First-principles data

TiV₂WN₄ (P3m1) | PBEsol | lowest optical phonon at the zone centre (negative if imaginary): 137.2 cm⁻¹
Ga₃AlP₂Sb₂ (P3m1) | PBEsol+D3(BJ) | calculated band gap: 0.00 eV